Simulation summary

crystal	symmetry	system	method	result
GaSbSe	#8	external pressure of 4 GPa	DD-RSH-CAM	calculated band-gap energy 1.30 eV
Bi$_2$CF$_2$	#164	-	DFT (r2SCAN)	volume 16.9 Å3/atom
In$_5$Ga$_3$P$_4$As$_4$	#160	-	hybrid DFT (HSE06)	calculated lowest direct bandgap 0.733 eV
BeZnTe$_2$	#6	Pm ordering, 58% unlike pairs	DFT (r2SCAN)	hole effective mass (harmonic mean over directions) 0.339 m_0; energy relative to the Pna21 ordering 9.353 meV atom⁻¹
K3BiAs6Se12	P-3	-	DFT (r2SCAN)	CBM effective mass 0.36 m_0
Fe$_6$PtNi	#225	-	DFT (PBEsol)	lowest optical-branch frequency at the BZ center (negative for an imaginary mode) 110.7 cm⁻¹
Zn$_3$Se$_2$Te	#119	+3% [100] uniaxial strain	MN15-L	CBM effective mass 0.13 m_0
VAu$_6$Li	#123	-	MACE-MPA-0 (machine-learned potential)	θ$_D$ from elastic constants 178.1 K
AgInBi	R3m	-	PET-OMAD-S (machine-learned potential)	arithmetic mean of the Voigt and Reuss shear moduli 7.98 GPa; isotropic Young's modulus in the Voigt–Reuss–Hill (VRH) scheme 22.96 GPa; elastic tensor component C$_{11}$ 71.69 GPa; elastic tensor component C$_{12}$ 49.53 GPa; elastic tensor component C$_{13}$ 58.60 GPa; elastic tensor component C$_{33}$ 84.76 GPa
ZrTiSe$_2$Te$_2$	#156	-	PBEsol+DMFT	maximum long-time d-shell magnetic moment in the paramagnetic phase 0.073 μ_B; maximum short-time (τ = 0) d-shell moment 1.497 μ_B; quasi-particle mass in units of the bare band mass 1.098
ZrSnS$_2$Se$_2$	#156	-	rev-vdW-DF2	calculated lowest direct bandgap 1.120 eV
Ti$_2$TaCr	#123	-	DFT (PBEsol)	E$_f$ 0.08 eV atom⁻¹
Ca$_2$LaPt$_2$PdGe$_3$	#38	-	DFT (PBEsol)	bulk modulus 96 GPa
Ba$_2$Pb$_2$As$_2$O	#139	at the lattice parameters of Ba$_2$Ca$_2$As$_2$O	hybrid DFT (HSE06)	calculated band-gap energy 0.00 eV
K$_4$TlInCl$_6$	#12	ε$_{biax}$ = +1% in the (010) plane	PET-OMAD-S (machine-learned potential)	total energy per atom referenced to zero strain 0.610 meV atom⁻¹; mean biaxial stress (tension positive) 0.312 GPa
Ni$_3$GeS$_4$	#38	-	hybrid DFT (HSE06)	calculated band-gap energy 0.00 eV
PdCu$_2$Cd$_2$	#166	-	DFT (r2SCAN)	volume 15.6 Å3/atom
HfAlS2	R-3m	-	hybrid DFT (HSE06)	calculated band-gap energy 0.00 eV
Cu$_4$AgAl$_5$	#123	-	r²SCAN+SOC	density of states within about 0.2 eV of the Fermi energy 0.302 states/eV per atom
Cr$_4$FeAl$_5$	#123	-	DFT (r2SCAN)	volume 13.6 Å3/atom
LaNi$_2$GeSb	#129	-	DFT (PBEsol)	density of states within about 0.2 eV of the Fermi energy 0.477 states/eV per atom
YNiS$_3$	#62	ε$_{biax}$ = -3% in the (001) plane	DFT (r2SCAN)	calculated band-gap energy 0.00 eV
NiAg$_2$Al$_3$	#156	-	MACE-MPA-0 (machine-learned potential)	arithmetic mean of the Voigt and Reuss shear moduli 29.42 GPa; isotropic Young's modulus in the Voigt–Reuss–Hill (VRH) scheme 79.56 GPa; elastic tensor component C$_{11}$ 127.3 GPa; elastic tensor component C$_{12}$ 71.32 GPa; elastic tensor component C$_{13}$ 63.87 GPa; elastic tensor component C$_{33}$ 156.5 GPa
LaPtAuAl$_2$	#129	-	DFT (PBEsol)	density of states within about 0.2 eV of the Fermi energy 0.625 states/eV per atom
PbSn$_2$HgSe$_4$	#74	Imma ordering, 46% unlike pairs	PET-OMat-S (machine-learned potential)	E$_f$ -0.37 eV atom⁻¹
WV$_4$	#87	-	MACE-MPA-0 (machine-learned potential)	E$_f$ -0.04 eV atom⁻¹
Zr$_5$NbSi$_4$	#83	-	PET-OMAD-S (machine-learned potential)	E$_f$ -0.94 eV atom⁻¹
VSn$_3$S$_2$Se$_6$	#10	-	rev-vdW-DF2	⟨d$_{NN}$⟩ (V site, 6-fold coordination) 2.541 Å
V5Se4	I4/m	+1.5% biaxial strain in the (001) plane	DFT (PBEsol)	total energy per atom referenced to zero strain 5.263 meV atom⁻¹; mean biaxial stress (tension positive) 3.744 GPa
Ni$_2$Au$_3$CuSn$_6$	#163	external pressure of 4 GPa	PET-MAD-S 1.6 (machine-learned potential)	volume 19.1 Å3/atom
SbScO$_3$	#160	-	hybrid DFT (HSE06)	calculated lowest direct bandgap 4.782 eV; median optical excitation energy 8.791 eV
SrHg$_2$Ga$_2$	#129	-	DFT (PBEsol)	E$_f$ -0.40 eV atom⁻¹